Calculated properties

When rhombohedral ordered GaTe0.5Se0.5 (#160) is calculated with DFT-r2SCAN, the energy of formation is -0.54 eV/atom.
We ran DFT-r2SCAN on cubic Fe3Cd2B (#213) and found that its energy of formation is 0.26 eV/atom.
When orthorhombic Ba2Sr2GeTe2 (#43) is calculated with r2SCANh, the energy of formation is -1.46 eV/atom.
When rhombohedral LaCuO3 is calculated with DFT-r2SCAN, the energy of formation is -2.27 eV/atom.
We ran DFT-r2SCAN on CaBe2Ge2-type PrNi2As2 and found that its energy of formation is -0.88 eV/atom.
We ran DFT-r2SCAN on tetragonal LiMg2AlTe4 (#121) and found that its energy of formation is -0.95 eV/atom.
When YHf2Ta6N10 (Pm) is calculated with DFT-PBEsol, the energy of formation is -1.42 eV/atom.
We ran r2SCAN+rVV10 on monoclinic BiMnSbS4 (#4) and found that its energy of formation is -0.58 eV/atom.
We ran DFT-r2SCAN on orthorhombic LuCoB4 (#55) and found that its energy of formation is -0.63 eV/atom.
When tetragonal PrIrSi (#109) is calculated with DFT-r2SCAN, the energy of formation is -1.00 eV/atom.
When Co2TeO6 (P42/mnm) is calculated with DFT-r2SCAN, the energy of formation is -1.19 eV/atom.
We ran DFT-r2SCAN on monoclinic Tm11Sb2Te20 (#10) and found that its energy of formation is -1.36 eV/atom.